DFT results

hydroxylated rutile SnO2(110), with 4.7 terminal OH and 4.7 bridging OH per nm², reaction O-H* + SnBr4 → O-SnBr3* + HBr (first ligand exchange), 1.29 nm² cell / r2SCAN+rVV10 (remark: sensitive to the slab's thickness) / H-Br distance at the transition state (a bond that the reaction forms) 1.48 Å / Sn-O distance at the transition state (a bond that the reaction forms) 1.95 Å / O-H distance at the transition state (a bond that the reaction breaks) 1.82 Å / Sn-Br distance at the transition state (a bond that the reaction breaks) 3.92 Å / lower bound on the transition state's imaginary frequency 35 cm-1